fragmentation of a free CrF molecule into atomic chromium and the F⁻ anion upon electron capture
functional: PBE0-D3(BJ)//ωB97X-D3(BJ)
remark: not checked against measurements
thermochemical reaction threshold ΔE(0 K): 1.54 eV

reaction PO(OH)2(g) + e⁻ → PO(OH)(g) + OH⁺(g) + 2e⁻
functional: ωB97M-V//ωB97X-D3(BJ)
remark: not checked against measurements
thermochemical reaction threshold ΔE(0 K): 15.23 eV

the gas-phase dissociative ionization e⁻ + CHFClI → CFClI⁺ + H + 2 e⁻
functional: CCSD(T)//ωB97X-D3(BJ)
thermochemical reaction threshold ΔE(0 K): 11.95 eV

gas-phase dissociative electron attachment e⁻ + AlMe2(acac) → AlMe2⁻ + acac, acac: acetylacetonato
functional: ωB97M-V//ωB97X-D3(BJ)
remark: not checked against measurements
thermochemical reaction threshold ΔE(0 K): 5.06 eV

BH2⁻ formation by electron attachment to gas-phase BH2I with loss of a neutral iodine atom
functional: r2SCAN-D4//ωB97X-D3(BJ)
remark: not checked against measurements; a ground state's spin is unsure
thermochemical reaction threshold ΔE(0 K): 3.15 eV

electron-impact ion-pair formation from gas-phase InBr2I giving InBr2⁺ and I⁻
functional: CCSD(T)//ωB97X-D3(BJ)
remark: not checked against measurements
thermochemical reaction threshold ΔE(0 K): 7.44 eV

gas-phase dissociative electron attachment e⁻ + HfCp2(OMe)2 → HfCp(OMe)2 + Cp⁻
functional: PBE0-D3(BJ)//ωB97X-D3(BJ)
remark: not checked against measurements
thermochemical reaction threshold ΔE(0 K): 1.79 eV

the gas-phase dissociative electron attachment e⁻ + TiF4(CO) → TiF3(CO) + F⁻
functional: B2GP-PLYP-D3(BJ)//ωB97X-D3(BJ)
remark: not checked against measurements
thermochemical reaction threshold ΔE(0 K): 2.21 eV

gas-phase DI channel e⁻ + MoFCl → 2e⁻ + MoCl⁺ + F
functional: ωB97M-V//ωB97X-D3(BJ)
remark: not checked against measurements
thermochemical reaction threshold ΔE(0 K): 13.10 eV

gas-phase ion-pair formation e⁻ + InH2(NHtBu) → InH(NHtBu)⁺ + H⁻ + e⁻
functional: ωB97M-V//ωB97X-D3(BJ)
remark: not checked against measurements
thermochemical reaction threshold ΔE(0 K): 8.50 eV

gas-phase dissociative electron attachment e⁻ + BF3(OMe2) → BF3⁻ + Me2O
functional: CCSD(T)//ωB97X-D3(BJ)
remark: not checked against measurements
thermochemical reaction threshold ΔE(0 K): 1.25 eV

the gas-phase ion-pair formation e⁻ + n-C5H12 → CH3CH2CHCH2CH3⁺ + H⁻ + e⁻, parent molecule: pentane
functional: B2GP-PLYP-D3(BJ)//ωB97X-D3(BJ)
remark: not checked against measurements
thermochemical reaction threshold ΔE(0 K): 10.63 eV

the gas-phase dissociative ionization e⁻ + InH2Me → InH2⁺ + CH3 + 2 e⁻
functional: B2GP-PLYP-D3(BJ)//ωB97X-D3(BJ)
remark: not checked against measurements
thermochemical reaction threshold ΔE(0 K): 9.33 eV

gas-phase dissociative ionization e⁻ + BH2(SMe) → BH(SMe)⁺ + H + 2 e⁻
functional: B2GP-PLYP-D3(BJ)//ωB97X-D3(BJ)
remark: not checked against measurements
thermochemical reaction threshold ΔE(0 K): 11.42 eV

gas-phase electron-impact dissociative ionization e + GeCl2(NH2) → GeCl2⁺ + NH2 + 2e
functional: B2GP-PLYP-D3(BJ)//ωB97X-D3(BJ)
remark: not checked against measurements
thermochemical reaction threshold ΔE(0 K): 11.71 eV

the gas-phase dissociative ionization e⁻ + GeF2(NH2) → GeF(NH2)⁺ + F + 2 e⁻
functional: ωB97M-V//ωB97X-D3(BJ)
remark: not checked against measurements
thermochemical reaction threshold ΔE(0 K): 12.67 eV

the gas-phase dissociative electron attachment e⁻ + Ru(allyl)I(CO) → Ru(allyl)(CO) + I⁻
functional: B2GP-PLYP-D3(BJ)//ωB97X-D3(BJ)
remark: not checked against measurements
thermochemical reaction threshold ΔE(0 K): 0.22 eV

gas-phase dissociative electron attachment e⁻ + Al(C5Me5)Me → Al(C5Me5) + CH3⁻
functional: PBE0-D3(BJ)//ωB97X-D3(BJ)
remark: not checked against measurements
thermochemical reaction threshold ΔE(0 K): 1.25 eV

gas-phase ion-pair formation e⁻ + Hf(MeCp)2Me(OMe) → Hf(MeCp)2Me⁺ + OCH3⁻ + e⁻
functional: ωB97M-V//ωB97X-D3(BJ)
remark: not checked against measurements
thermochemical reaction threshold ΔE(0 K): 8.57 eV

the gas-phase dissociative ionization e⁻ + Mg(allyl) → Mg⁺ + allyl + 2 e⁻
functional: ωB97M-V//ωB97X-D3(BJ)
remark: not checked against measurements
thermochemical reaction threshold ΔE(0 K): 8.07 eV

process e⁻ + SnH3(NiPr2) → SnH3 + NiPr2⁻ (dissociative attachment, gas phase)
functional: ωB97M-V//ωB97X-D3(BJ)
remark: not checked against measurements
thermochemical reaction threshold ΔE(0 K): 1.76 eV

gas-phase dissociative ionization e⁻ + SeMe(vinyl) → SeMe + C2H3⁺ + 2 e⁻
functional: r2SCAN-D4//ωB97X-D3(BJ)
remark: not checked against measurements
thermochemical reaction threshold ΔE(0 K): 11.74 eV

the gas-phase dissociative ionization e⁻ + Hf(SiCl3)Cl3 → HfCl3 + SiCl3⁺ + 2 e⁻
functional: ωB97M-V//ωB97X-D3(BJ)
remark: not checked against measurements
thermochemical reaction threshold ΔE(0 K): 10.56 eV

gas-phase dissociative ionization e⁻ + GaMe(NHMe) → GaMe⁺ + NHMe + 2 e⁻
functional: B2GP-PLYP-D3(BJ)//ωB97X-D3(BJ)
remark: not checked against measurements
thermochemical reaction threshold ΔE(0 K): 9.63 eV